Computed values

- YIn$_3$Te$_4$ (space group R$\bar{3}$m, rhombohedral), neutral tellurium vacancy defect (next to 3 In and 3 Y), supercell of 32 atoms: r2SCAN average outward displacement of the defect's nearest neighbors -0.242 Å, maximum displacement of a host atom from its unrelaxed position 1.635 Å
- SrCaSi (space group F$\bar{4}$3m, cubic), neutral silicon vacancy defect, supercell of 24 atoms: LDA (remark: doubtful) total spin moment per cell 0.264 μ_B, highest spin magnetic moment among all atomic sites 0.004 μ_B
- Fe$_2$Ir(001) (space group C2/m, monoclinic), d$_{slab}$ = 5.8 Å: r2SCAN+rVV10 DOS near E$_F$ (about ±0.2 eV) 0.774 states/eV per atom, electron spin polarization in an energy window around E$_F$ -44.42 %, highest spin magnetic moment among all atomic sites 3.209 μ_B
- LaPdAg2In4 (space group R-3m), (10-10) surface, 4.0 Å film: r2SCAN+SOC (remark: doubtful: it includes the strain energy of another functional's geometry) surface energy γ 0.94 J/m2
- HfZrRuRh (space group F$\bar{4}$3m, cubic): r2SCAN (remark: doubtful) ⟨v$_F$⟩ 4.077 10⁵ m/s
- fluorite neptunium dioxide(110), d$_{slab}$ = 5.6 Å: MACE-MPA-0 (machine-learned potential) surface energy γ 1.28 J/m2
- La2AgCu3Al4 (space group P-4m2), Pt substituting for Ag, 1 in 4: PET-OMat-S (machine-learned potential) substitutional energy -1.81 eV
- HgGa$_4$Sb$_4$Se (space group R3m, rhombohedral): HSE06 calculated maximum gap around the Fermi energy 0.522 eV, calculated electronic gap between occupied and empty levels 0.522 eV